Calculated properties

## Sr2SnWO6 (space group P2_1)
r²SCAN results
V/N: 14.8 Å3/atom

## BiSb2Se5 (space group P2_1/m)
r²SCAN+rVV10 results
V/N: 28.5 Å3/atom

## MgSc3GeN5 (space group Cm)
r²SCAN results
V/N: 10.7 Å3/atom

## Ba3WInP4 (space group P-1)
r²SCAN results
V/N: 29.0 Å3/atom

## EuNi3N3 (space group P4/nmm)
r²SCAN results
V/N: 16.6 Å3/atom

## Ba5P2F4 (space group P3m1)
r²SCAN results
V/N: 26.7 Å3/atom

## Ba2CeTaO5N (space group I4mm)
HSE results
V/N: 15.6 Å3/atom

## Zr2Fe2Sn (space group P4/mbm)
GGA-PBEsol results
V/N: 17.0 Å3/atom

## Ag2HgSiTeS3 (space group Cm)
r²SCAN+rVV10 results
V/N: 23.7 Å3/atom

## Sr3Y2P4 (space group Cmcm)
r²SCAN results
V/N: 28.6 Å3/atom

## NaTcO(AsO4) (space group C2/c)
r²SCAN results
V/N: 12.3 Å3/atom

## KCoSe2 (space group C2/c)
r²SCAN+rVV10 results
V/N: 26.6 Å3/atom

## Mo3Te5 (space group P-1)
r²SCAN+rVV10 results
V/N: 27.3 Å3/atom

## Co2Ga3 (space group P4/mmm)
r²SCAN results
V/N: 13.8 Å3/atom

## CuZr2O5 (space group Cc)
r²SCAN results
V/N: 11.3 Å3/atom

## Fe11CuAl22 (space group P4mm)
r²SCAN results
V/N: 12.7 Å3/atom

## SrGa2GeSiO8 (space group P2_1/c)
r²SCAN results
V/N: 14.2 Å3/atom

## NaPdZn (space group Amm2)
r²SCAN results
V/N: 21.4 Å3/atom

## TiCu3Si3 (space group Amm2)
r²SCAN results
V/N: 12.7 Å3/atom

## silver antimony diselenide (space group R-3m)
r²SCAN+D4 results
V/N: 23.5 Å3/atom

## Au5Ge2As3 (space group Cm)
r²SCAN+rVV10 results
V/N: 19.9 Å3/atom

## dithallium triselenide (space group R-3m)
r²SCAN+rVV10 results
V/N: 25.8 Å3/atom

## AgZn2GaS4 (space group Pmn2_1)
r²SCAN+rVV10 results
V/N: 20.3 Å3/atom

## Sc3MoN5 (space group R-3m)
r²SCAN results
V/N: 12.6 Å3/atom

## NbAs3O3 (space group P-1), no spin
r²SCAN+rVV10 results
V/N: 16.8 Å3/atom

## Sr2ZrSe4 (space group P2_1/c)
r²SCAN results
V/N: 28.0 Å3/atom

## NiPd3O4 (space group P2/m)
r²SCAN+U+rVV10 results
V/N: 11.6 Å3/atom

## AcTiO3 (space group Pnma)
r²SCAN+U results
V/N: 13.2 Å3/atom

## IrAg (space group P4/nmm)
r²SCAN results
V/N: 15.7 Å3/atom

## technetium(III) oxide (space group R-3c)
r²SCAN results
V/N: 10.2 Å3/atom

## Bi2CrSbS6 (space group P2_1/m)
r²SCAN+rVV10 results
V/N: 23.5 Å3/atom

## Cu2ZrO5 (space group P-1)
r²SCAN results
V/N: 11.5 Å3/atom